Simulation summary

amorphous Hf90Lu10 oxynitride with 50% N by r2SCAN+rVV10 (remark: a learned potential made the glass; this method failed its lab check; its conductivities tend to be low) => Allen-Feldman thermal conductivity at 300 K 0.828 W/(m K), thermal diffusivity (300 K) 0.337 mm²/s